Simulation summary

Crystal  Symmetry  Functional  Remark  net magnetic moment μ [μB/atom]
Ca2 Co1 Si1  R3m, No. 160  r2SCAN meta-GGA  -  0.0
Ir5 Si4  P4/m, No. 83  r2SCAN meta-GGA  -  0.0
As3 Sc5 Se2  P-3m1, No. 164  r2SCAN meta-GGA  -  0.0
zircon-type ZrSiO4  -  PBE0  -  0.0
Pd1 Sb2 Sc2  R3m, No. 160  r2SCAN+rVV10  -  0.0
ordered Hf0.75Zr0.25O2  I-42m, No. 121  r2SCAN meta-GGA  -  0.0
Ge2 Y1 Zr1  Pmn21, No. 31  r2SCAN+rVV10  -  0.0
Cd2 Mg7 O9  Immm, No. 71  r2SCAN meta-GGA  -  0.0
Cs4 Nb20 S41  P3m1, No. 156  r2SCAN+rVV10  the magnetic order is undecided  0.0
La1 Ni4 Sn2  I4/mcm, No. 140  r2SCAN meta-GGA  -  0.0
O13 Sc2 Zr5  R3, No. 146  HSE06 hybrid DFT  -  0.0
MgMnSc4Te8  F-43m  r2SCAN meta-GGA  the magnetic order is undecided  0.4
Na1 O3 Sb1  R-3c, No. 167  r2SCAN meta-GGA  -  0.0
C2 Np1 Zr1  R-3m, No. 166  r2SCAN meta-GGA  -  0.0
In1 Ir1 La1  P-62m, No. 189  r2SCAN meta-GGA  -  0.0
B1 Ba1 N1 O2 Rh1 Sr2  P4/nmm, No. 129  r2SCAN+rVV10  -  0.0
Au1 Cu1 P2 Tl1  Cmcm, No. 63  r2SCAN meta-GGA  -  0.0
C4 Cu1 Hf6 N6 Ti6  Pm, No. 6  r2SCAN meta-GGA  -  0.0
SnSe  Imm2  r2SCAN+rVV10  -  0.0
Cu1 Ir16 O48 Sr7  P31m, No. 157  r2SCAN meta-GGA  -  0.1
Al1 Sn1 Zr6  P-6m2, No. 187  r2SCAN meta-GGA  -  0.0
Na1 O4 Si1 Y1  Pnma, No. 62  r2SCAN meta-GGA  -  0.0
ordered In0.25Ga0.75  I-42d, No. 122  r2SCAN+rVV10  -  0.0
Cr1 Ni15 O32 Si8  C2/m, No. 12  r2SCAN+U  -  0.0
Ga1 Ge1 Ir1  R-3m, No. 166  DFT (PBEsol)  -  0.0
Ge1 O6 Ti2  Ibam, No. 72  HSE06 hybrid DFT  -  0.0
Cu2 Ga1 S3  Imm2, No. 44  r2SCAN meta-GGA  -  0.0
Br1 Cd4 H1 S4  P21/m, No. 11  r2SCAN+rVV10  -  0.0
Cl4 K1 Tb1  P4/nbm, No. 125  r2SCAN+rVV10  4f moments left out  0.0
Ca1 O2 Sc1  R-3m, No. 166  r2SCAN meta-GGA  -  0.0
La2ThScNi2  Pmm2  r2SCAN meta-GGA  -  0.1
Ag1 Al2  Fm-3m, No. 225  r2SCAN meta-GGA  -  0.0